Simulation summary

At the r2SCAN meta-GGA level, the Cu(111)/bcc Ta(110) CSL heterointerface containing Re (one solute atom per 0.78 nm², matched at 14:10 surface cells, rotated by 10.2°, Ta strained by 3.1% and -2.7%) (remark: not checked against measurements; an idealized interface, with no sites tried inside the Ta; the conductor would break within itself first) shows an energy change on moving the solute from a substitutional site in bulk copper to the tantalum fracture surface (negative if bound) of -1.03 eV.